Simulation summary

Formula  Space group  Functional  Result
NaMoO2  R-3m, No. 166  HSE06  computed band gap 0.00 eV
CoPt2IrTe6  R3m, No. 160  PBEsol  volume 22.6 Å³/atom